orthorhombic AgCuO2 [Pmna] was studied in rSCAN (remark: doubtful: it includes the strain energy of another functional's geometry), where its relative total energy (Pmmm phase taken as zero) equals 23.58 meV/atom.